Q: What does HSE06 give for the F–N complex (FO–NO) in theta-alumina (charge +1, spin 1/2, on the O site with 3 Al at a mean 1.83 Å and the O site with 3 Al at a mean 1.79 Å, about C1 symmetry, nucleus: N with 3 Al at 1.83 to 1.88 Å, part of the defect and with the most spin)?
A: The isotropic ¹⁴N hyperfine coupling a is 24.1 MHz, the axial ¹⁴N hyperfine coupling b (A∥ = a + 2b) is 40.0 MHz, the quadrupole coupling eQVzz/h of ¹⁴N is 5.55 MHz, the field-gradient asymmetry η is 0.13, the net spin on the atom (in its Voronoi cell) is 0.853 electrons and the net s spin on the atom (in its PAW sphere) is 0.020 electrons.

Q: What does LAK on r²SCAN geometries give for an O atom (bonded to 3 In and 1 Zn; 3.78 Å from the defect) at an O vacancy holding one H (charge -1; as H on metal; the missing O was bonded to 1 Ga and 3 Zn; nearest metals Zn at 1.5 Å, Ga at 1.7 Å, Zn at 2.0 Å, Zn at 2.3 Å and Ga at 3.4 Å) in amorphous InGaZnO_x (In/Ga/Zn molar ratio 1/3/6) (remark: such values missed their lab check; a learned potential made the glass; metals trap two of the electrons, and in HSE06 such forms are almost never as stable as charge +1)?
A: The quadrupole coupling C_Q of ¹⁷O is 3.71 MHz.